DFT results

Task: estimate the r²SCAN+rVV10 result for a free-standing ZrO2 slab (parent phase: monoclinic P21/c, orientation: (100), cation layers: 6) (double-sided H2O adsorption, 4 per side per 28 Å² cell) (remark: not checked against measurements; some molecules are loosely bound and turn easily; sensitive to the arrangement of H).
Answer: effective coordination number (ECoN) of cation layer 1 from the higher-vacuum-level surface 6.8, effective coordination number (ECoN) of cation layer 2 from the higher-vacuum-level surface 6.8, effective coordination number (ECoN) of cation layer 3 from the higher-vacuum-level surface 6.7, effective coordination number (ECoN) of cation layer 4 from the higher-vacuum-level surface 6.7, effective coordination number (ECoN) of cation layer 5 from the higher-vacuum-level surface 6.8 and effective coordination number (ECoN) of cation layer 6 from the higher-vacuum-level surface 6.8